DFT results

r²SCAN gives La2Ir2Ga in C2/c, No. 15 a ρλ along the worst axis of 37.0 ×10⁻¹⁶ Ω m².
r²SCAN predicts that La2B5 in P2_1/c, No. 14 has a ρλ along the worst axis of 41.1 ×10⁻¹⁶ Ω m² and a current spin polarization of 11 %.
r²SCAN gives Sc2CuIn8 in P4/mmm a ρλ along the worst axis of 22.3 ×10⁻¹⁶ Ω m².
r²SCAN predicts that Sc6Rh5Al in Immm has a ρλ along the worst axis of 24.4 ×10⁻¹⁶ Ω m².
r²SCAN predicts that YCoSn in C2/m, No. 12 has a ρλ along the worst axis of 28.5 ×10⁻¹⁶ Ω m².
r²SCAN predicts that Ca4Cu4Si3 in Cmcm, No. 63 has a ρλ along the worst axis of 56.9 ×10⁻¹⁶ Ω m².
r²SCAN predicts that Y3ScAl4 in P4/mmm has a ρλ along the worst axis of 36.1 ×10⁻¹⁶ Ω m².
r²SCAN gives Ca2ScAlO in P4/mmm, No. 123 a ρλ along the worst axis of 110 ×10⁻¹⁶ Ω m².
r²SCAN predicts that Fe8Co2Ga in C2/m has a ρλ along the worst axis of 13.8 ×10⁻¹⁶ Ω m² and a current spin polarization of 82 %.
r²SCAN predicts that Nb2NiSn in P4/mmm, No. 123 has a ρλ along the worst axis of 18.6 ×10⁻¹⁶ Ω m².
r²SCAN predicts that Zr2TiAuC in P4/mmm, No. 123 has a ρλ along the worst axis of 23.7 ×10⁻¹⁶ Ω m².
r²SCAN gives Sr2Pt2Ga3Sn in Cm, No. 8 a ρλ along the worst axis of 23.7 ×10⁻¹⁶ Ω m².
r²SCAN gives TiRhAl in P-62m a ρλ along the worst axis of 51.2 ×10⁻¹⁶ Ω m².
r²SCAN predicts that LaCu3Si2 in C2/m, No. 12 has a ρλ along the worst axis of 32.8 ×10⁻¹⁶ Ω m².
r²SCAN predicts that Sr4ZnGa2 in I4/mmm has a ρλ along the worst axis of 67.3 ×10⁻¹⁶ Ω m².
r²SCAN+rVV10 gives Ni2PdTe6 in P-31m a ρλ along the worst axis of 17.5 ×10⁻¹⁶ Ω m².
r²SCAN gives RuRh3Pt4 in C2/m, No. 12 a ρλ along the worst axis of 5.49 ×10⁻¹⁶ Ω m².
r²SCAN gives Ca2Ag3AuGa4 in P-4m2 a ρλ along the worst axis of 23.5 ×10⁻¹⁶ Ω m².
r²SCAN predicts that MgPd6Te in P4/mmm, No. 123 has a ρλ along the worst axis of 39.3 ×10⁻¹⁶ Ω m².
r²SCAN gives IrVO5 in C2/c, No. 15 a ρλ along the worst axis of 876 ×10⁻¹⁶ Ω m².
r²SCAN gives Co5Ir in P-62m, No. 189 a ρλ along the worst axis of 9.25 ×10⁻¹⁶ Ω m² and a current spin polarization of 27 %.
r²SCAN predicts that Ba2Ag3P4 in Ibam, No. 72 has a ρλ along the worst axis of 38.5 ×10⁻¹⁶ Ω m².
r²SCAN gives SrPt2In2 in C2/m, No. 12 a ρλ along the worst axis of 41.8 ×10⁻¹⁶ Ω m².
r²SCAN gives Sr2YRh4Sb3 in P-4m2, No. 115 a ρλ along the worst axis of 29.8 ×10⁻¹⁶ Ω m².
r²SCAN predicts that YCu5Au7 in Imm2 has a ρλ along the worst axis of 17.7 ×10⁻¹⁶ Ω m².
r²SCAN predicts that Ba2In2Sn7 in C2/m, No. 12 has a ρλ along the worst axis of 47.5 ×10⁻¹⁶ Ω m².
r²SCAN gives Ba3AgPdO6 in R-3c, No. 167 a ρλ along the worst axis of 233 ×10⁻¹⁶ Ω m² and a current spin polarization of -100 %.
r²SCAN gives Cu7Ag in Fmmm, No. 69 a ρλ along the worst axis of 8.00 ×10⁻¹⁶ Ω m².
r²SCAN predicts that WMn2Ni9 in P4/mmm, No. 123 has a ρλ along the worst axis of 178 ×10⁻¹⁶ Ω m².
r²SCAN predicts that Sc6BSe5 in C2/m, No. 12 has a ρλ along the worst axis of 19.9 ×10⁻¹⁶ Ω m².
r²SCAN predicts that Co6Si2B in P-62m, No. 189 has a ρλ along the worst axis of 109 ×10⁻¹⁶ Ω m².
r²SCAN+rVV10 predicts that Mn2RhS6 in C2/m has a ρλ along the worst axis of 104 ×10⁻¹⁶ Ω m² and a current spin polarization of 63 %.